First-principles data

r2SCAN predicts that AgMgGaTe3 (Cc) has a net moment of 0.00 μB per atom.
r2SCAN, quasi-harmonic to first order predicts that fcc Ir (Fm-3m) has a mean linear thermal expansion at 300 K by r2SCAN of 6.41 10⁻⁶/K, a mean linear thermal expansion from 300 to 1000 K by r2SCAN of 6.7 10⁻⁶/K, a mean Grüneisen parameter at 300 K by r2SCAN of 2.51 and a thermal pressure coefficient at 300 K by r2SCAN of 7.18 MPa/K. When it is measured, the linear thermal expansion coefficient is 6.8 10⁻⁶/K (approximate design value) and the Grüneisen parameter is 2.4 (close-packed).
r2SCAN+rVV10 gives YLi$_5$S$_4$ (C2/m, #12) (temperature: 300) a lattice thermal conductivity in its best direction at 300 K by the Boltzmann equation in r2SCAN of 2.38 W/(m K), a mean lattice thermal conductivity with one isotope of each element at 300 K by the Boltzmann equation in r2SCAN of 2.07 W/(m K), a share of the heat-carrying phonons' scattering that is by four-phonon collisions at 300 K by the Boltzmann equation in r2SCAN of 18.8 %, a free path beyond which half of the heat is carried at 300 K by the Boltzmann equation in r2SCAN of 15.5 nm, a lattice thermal conductivity along a at 300 K by the Boltzmann equation in r2SCAN of 1.83 W/(m K) and a lattice thermal conductivity along b at 300 K by the Boltzmann equation in r2SCAN of 2.38 W/(m K).
the Boltzmann equation for a metal (r2SCAN, scaled by Ziman's formula, with PBEsol's spin-orbit correction) gives Y5Ag2Bi (I4/mcm) a phonon-limited resistivity at 77 K by Ziman's formula in r2SCAN, with any correction for spin-orbit coupling of 28.09 μΩ cm.